Simulation summary

Li3NaSiO4 (I4_1/a), F_O, site 16f at 0.05 0.42 0.7, in the growth that favours it most
functional: r²SCAN with HSE06 band edges
formation energy with Fermi level in mid gap: 0.40 eV

α-calcium pentafluoroaluminate, O_F, site 4e at 0 0.06 0.25, in the growth that favours it most
functional: r²SCAN with HSE06 band edges
formation energy with Fermi level in mid gap: 0.91 eV

stannite SnCdCu2Te4, Sb_Sn, in the growth that favours it most
functional: r²SCAN+rVV10 with HSE06 band edges
formation energy with Fermi level in mid gap: 0.75 eV

AgYBaSe3 (Cmcm), V_Ba, in the growth that favours it most
functional: r²SCAN+rVV10 with HSE06 band edges
remark: further charges may be stable
formation energy with Fermi level in mid gap: 0.12 eV